Within optPBE-vdW, Mg3 Te4 Y1 (Cmmm) is found to have a volume of 28.2 Å³ per atom.